Computed values

We ran SCAN on RhV5Si2 (P-4m2) and found that its density of states within about 0.2 eV of the Fermi level is 0.659 states/eV per atom.
When Mo2TaTe6 (C2/m) is calculated with rVV10, the energy of formation is -0.16 eV/atom.
We ran GGA-PBEsol on NbSc2NaO6 (R3) and found that its energy of formation is -3.09 eV/atom.
When Tl5Ti4Sc (P4/mmm) is calculated with PET-OMat-S (machine-learned potential), the shear modulus (Hill average) is 39.10 GPa, the Young's modulus (Hill average) is 100.7 GPa, the elastic constant C11 is 128.3 GPa, the elastic constant C12 is 46.67 GPa, the elastic constant C13 is 60.21 GPa and the elastic constant C33 is 119.6 GPa.